Simulation summary

Q: What does HISS give for AgGa$_{2}$Pt$_{2}$ in P$\bar{3}$m1 (with the lattice vectors of Pt$_{2}$ZnGa$_{2}$) (remark: without LO-TO splitting)?
A: The highest zone-center phonon frequency is 228 cm⁻¹.